Computed values

1. alpha-aluminum(III) oxide in R-3c, pair made of a calcium dopant on an aluminum site and a chlorine dopant on an oxygen site (Ca_Al–Cl_O), charge +2, spin 1, about C1 symmetry, nucleus: O with 4 Al at 1.88 to 2.11 Å and 1 O at 2.13 Å, 7.16 Å from the atom with the most spin: HSE06 ¹⁷O principal hyperfine coupling constant (smallest in magnitude) 9.63 MHz, ¹⁷O A-tensor eigenvalue of intermediate magnitude 9.74 MHz, largest-magnitude principal value of the ¹⁷O hyperfine tensor -107 MHz, core-polarization contribution to the ¹⁷O isotropic hyperfine coupling constant 32.7 MHz
2. In-Ga-O in the amorphous phase (In:Ga at. ratio 1:2), In atom (bonded to 6 O; 2.77 Å from the defect) at an O vacancy holding two H (charge 0; as two H on metals; the missing O was bonded to 1 In and 2 Ga; nearest metals Ga at 2.0 Å, Ga at 2.2 Å, In at 2.3 Å, Ga at 2.8 Å and Ga at 3.5 Å): r2SCAN (remark: such values missed their lab check, which had only other elements; a learned potential made the glass) ¹¹⁵In C_Q -202 MHz, EFG tensor asymmetry 0.54
3. fourth transition state in the aqueous cleavage of the Ga-O bond of Ga(OH)2(H2O)-OSi(OH)3 (a cluster model of a silicate of Ga) by H3PO4, 3 further explicit waters, etchant at 1 mol/L, a path on which the metal first binds the new group; at this point: Ga-O breaks: ωB97M-V/SMD//B3LYP-D4 Ga-O Wiberg bond order (bond to the leaving group) 0.10, IAO partial charge of the central Ga 1.38 e, intrinsic atomic orbital (IAO) charge of the departing oxygen -0.90 e
4. amorphous SiO_x (x = 1.5) in a supercell of composition Si44O66, reaction Si-O + H2 → Si-H + H-O of one molecule with one Si-O bond, at one 1.62 Å bond picked as typical, with the attacked Si bonded to 3 O and 1 Si, and the leaving O to 2 Si at an angle of 148° to the bond, in the product: r2SCAN+rVV10 (remark: the glass is a bond-switching model) net charge on the attacked Si by Bader partitioning 2.49 e, Bader charge of the leaving oxygen -1.46 e, Bader charge of the molecule's attacking hydrogen -0.64 e, AIM charge on the hydrogen atom being transferred 0.65 e
5. pristine (010) facet of β-phase Ga2O3, C atom (in C2H6N; bonded to 3 H and N; C-N 1.46 Å) of reacted SiH(NMe2)3 (split into C4H12N2Si (on Ga and O), H (on Ga) and C2H6N (on Ga)), surface coverage 0.73 nm⁻²: r2SCAN ΔSCF on r2SCAN+rVV10 geometries (remark: not checked against measurements; the surface is metastable, as it has a lower form; other products may be lower) ΔBE(C 1s) vs. C bonded to 3 H and N in SiH(NMe2)3(g) -0.61 eV, C 1s core-level shift in the initial-state approximation, referenced to C bonded to 3 H and N in gaseous HSi(NMe2)3 0.57 eV, ΔEFS, final-state part of the C 1s CLS referenced to C bound to 3 H and N in gaseous HSi(NMe2)3 -1.18 eV
6. hydroxylated monoclinic HfO2(-111), with 2.3 terminal OH and 2.3 bridging OH per nm², band of the bend of CH bonded to two C and Hf (mixed with the C-C stretch of CH bonded to two C and Hf; the 3rd highest in wavenumber of 6 such; 4 modes per cell) at the reacting site after the step O-H* + HfCp2Cl2 → O-Hf(C5H5)2Cl* + HCl, 1.3 nm² cell: r2SCAN+rVV10 (remark: the product may have lower forms) contribution of the assigned motion to the band 79 %
7. β-Si3N4(0001) surface with 6.0 NH2 and 6.0 NH groups per nm², N atom (in Cl3H5HfN3Ti; bonded to 2 H and Hf; donating an H bond to N) of the adsorbed product of the step Hf-N-H* + TiCl4 → Hf-N-TiCl3* + HCl (earlier: HfCl4 binds at N-H and loses Cl as HCl, then NH3 replaces the grafted group's Cl with NH2, releasing HCl (three times)), surface coverage 0.67 nm⁻²: r2SCAN ΔSCF on r2SCAN+rVV10 geometries (remark: not checked against measurements; the product may have lower forms) ΔBE(N 1s) vs. gas-phase NH3 (reference N bonded to 3 H) -4.50 eV, N 1s BE shift, initial-state part (reference: N bonded to 3 H in gas-phase NH3) -1.64 eV, final-state relaxation contribution to the N 1s chemical shift from nitrogen bonded to 3 hydrogen atoms in the free NH3 molecule -2.86 eV
8. Si on Al's site near the interface of Al2O3 on Si(001), lower Si(001)/a-Al2O3 interface (interface 2), 7.1 Å into the a-Al2O3, site bonded to 5 O: HSE06 (remark: one site in one model; shallow levels aren't counted; includes a wider rearrangement of the stack) stable charge state throughout the Si band gap 1 e
9. α-cristobalite SiO2(101) with 4.9 Cl per nm², O atom (in O3; bonded to 2 O) of reacted O3 (turned into ClO3 (with Cl from the slab, on Si)), coverage 0.61 per nm²: r2SCAN ΔSCF on r2SCAN+rVV10 geometries (remark: its lab check passed, but had no case like this; other products may be lower; less sure, as electrons probably drifted into a level that the hole pulls down) BE(O 1s) relative to E_vac of the surface prior to adsorption (single-line experimental calibration) 541.74 eV, O 1s core-level shift with respect to the substrate line 3.29 eV, final-state contribution to the O 1s core-level shift relative to the substrate peak -0.88 eV
10. ordered Ga0.875Al0.125As in F-43m, tungsten interstitial (W_i), ordered alloy: HSE06 shortest W–Ga separation, defect charge +2 2.56 angstrom, shortest W–Ga separation, defect charge +1 2.54 angstrom, shortest W–Ga separation, defect charge 0 2.53 angstrom
11. capacitor at V = 0 (film: wurtzite Al0.67Sc0.33N (0001), both electrodes: TiN (111) with Ti termination), 8 cation planes thick, ordered alloy with zigzag chains of the rarer cation, rock-salt TiN strained to fit the film, abrupt single-domain model, polarized from bottom to top, with one N vacancy in the layer of cation plane 2 from the bottom, one per 55 Å², neutral cell, planes counted from the interface that the polarization points away from: r2SCAN+rVV10 (remark: not checked against measurements; the electrode is strained by up to 5.6%) energy shift of the bands in cation layer 1 upon defect formation (EF set to zero) -0.08 eV, energy shift of the bands in cation layer 2 upon defect formation (EF set to zero) -0.48 eV, energy shift of the bands in cation layer 3 upon defect formation (EF set to zero) -0.36 eV, energy shift of the bands in cation layer 4 upon defect formation (EF set to zero) -0.31 eV, energy shift of the bands in cation layer 5 upon defect formation (EF set to zero) -0.24 eV, energy shift of the bands in cation layer 6 upon defect formation (EF set to zero) -0.16 eV
12. gaseous MoH(C6H6)(CH3O)(CO)2: ωB97X-D3(BJ) μ 4.93 D
13. C on O's site with added H near the interface of amorphous HfO2 on amorphous InGaZnO4, 3.7 Å into the amorphous InGaZnO4 from interface 2: HISS (remark: one site in one model; includes a wider rearrangement of the stack; an unsure charge correction; not checked against measurements) binding energy of H relative to a free H atom (positive if bound), charge state +4 before and after binding -0.86 eV
14. Si0.5Ge0.5(100)-(2×1), with one H on each dimer atom, etch step (*Ge)SiH3 + *Ge-H → *Ge + *Ge + SiH4(g) (SiH4 leaving, with a neighbour's H; once the site has reacted with 2 H2), at the Si that starts bonded to H at 1.48, H at 1.48, H at 1.49 and Ge at 2.39 Å, whose 2.39 Å bond breaks, 1.22 nm² cell: r2SCAN+rVV10 (remark: this method missed its lab check on barriers; one random arrangement of the alloy) activation energy barrier 1.53 eV
15. monolayer H-terminated Ge(110) (one H per top Ge atom) after adsorbing 2.9 HCl molecules per nm², removal of one surface atom as GeHCl2(g), in-plane supercell area: 1.36 nm2: RPBE//r2SCAN+rVV10 (remark: not checked against measurements; a rebuilt layer, which a real surface needn't reach; an upper bound) lowest-energy removal cost among the sites examined, any ligands taken off the surface 1.90 eV
16. protolytic elimination of HCl from Ta(CH3)3Cl2 + HBr to form Ta(CH3)3BrCl in the gas phase: PW6B95-D3(BJ)//ωB97X-D3(BJ) (remark: the same calculation in ωB97M-V missed its lab check on activation energies) ΔH‡(298 K) relative to separated reactants on the singlet surface 45.0 kJ mol⁻¹